NiIn2 (P4/mmm)
functional: r2SCAN+rVV10
electronic density of states near the Fermi level (within about 0.2 eV): 0.480 states/eV per atom
mean Fermi velocity ⟨vF⟩: 7.618 10⁵ m/s

MoPt2Zn (P4/mmm)
functional: PET-OMat-S (machine-learned potential)
cell volume per atom: 15 Å3/atom

Pb4SSe2Te (P2/m)
functional: M06-SX
calculated smallest direct gap: 0.711 eV

HfMnCoRh (F-43m)
functional: PET-OMat-S (machine-learned potential)
polycrystalline longitudinal elastic wave velocity vl: 4.634 km s⁻¹
polycrystalline transverse sound velocity: 2.433 km s⁻¹
Debye temperature derived from elastic moduli: 329.3 K

Pd2AgAl (P4/mmm)
functional: DFT-PBEsol
elastic stiffness coefficient c13: 140.2 GPa
elastic stiffness coefficient c33: 190.9 GPa
elastic stiffness coefficient c44: 81.63 GPa
Poisson's ratio (Voigt–Reuss–Hill average): 0.343
polycrystalline longitudinal elastic wave velocity vl: 4.875 km s⁻¹
polycrystalline transverse sound velocity: 2.384 km s⁻¹

BeTe (P42/mnm), uniaxial strain ε = +2% along [110]
functional: HISS+SOC
calculated E_gap: 2.6 eV
observed: unstrained BeTe (F-43m): band gap 2.8 eV (indirect)

Ru, +3% strain along the [11-20] axis, no transverse cell relaxation
functional: PET-OMAD-S (machine-learned potential)
E_strain: 20.05 meV/atom
axial stress under uniaxial loading (tensile positive): 15.57 GPa

V4C3 (C2/m)
functional: DFT-r2SCAN
calculated E_gap: 0.0 eV

In3AlPAs3 (Pmm2)
functional: PET-MAD-S 1.6 (machine-learned potential)
cell volume per atom: 26 Å3/atom

NbNiPt2 (Pmmn)
functional: optB86b-vdW
cell volume per atom: 15 Å3/atom

PbCdSSe (P3m1)
functional: mBJ
calculated E_gap: 2.2 eV

InAl4P3As2 (Imm2), -3.6% isotropic strain within the (001) plane
functional: DFT-PBEsol
E_strain: 21.51 meV/atom
avg. in-plane stress (+ = tension): -4.461 GPa